Task: estimate the DFT-HSE06 result for the ($\mathrm{Fe_{i}}$–$\mathrm{Au_{Si}}$) defect complex in diamond cubic silicon in Fd-3m, no. 227 (charge +1, spin 1, about Cs symmetry, nucleus: Fe with 9 Si at 2.42 to 2.86 Å and 1 Au at 2.59 Å, part of the defect and with the most spin) (remark: transition-metal guests' couplings missed their lab check; may be spin-contaminated; the orbital term is left out, and may be large).
Answer: principal ⁵⁷Fe hyperfine value (smallest in size) -5.79 MHz, principal ⁵⁷Fe hyperfine value (middle in size) -14.8 MHz, principal ⁵⁷Fe hyperfine value (largest in size) -19.0 MHz and core-polarization part of the isotropic ⁵⁷Fe hyperfine coupling -47.0 MHz

Task: estimate the DFT-HSE06 result for the ($\mathrm{Fe_{Ga}}$–$\mathrm{Be_{Ga}}$) defect complex in monoclinic gallium(III) oxide (charge -1, spin 5/2, on the Ga site with 4 O at a mean 1.84 Å and the Ga site with 6 O at a mean 2.00 Å, about C1 symmetry, nucleus: Fe with 6 O at 1.91 to 2.26 Å, part of the defect and with the most spin) (remark: transition-metal guests' couplings missed their lab check; the orbital term is left out, and may be large).
Answer: principal ⁵⁷Fe hyperfine value (smallest in size) -20.3 MHz, principal ⁵⁷Fe hyperfine value (middle in size) -20.5 MHz, principal ⁵⁷Fe hyperfine value (largest in size) -20.7 MHz and core-polarization part of the isotropic ⁵⁷Fe hyperfine coupling -29.7 MHz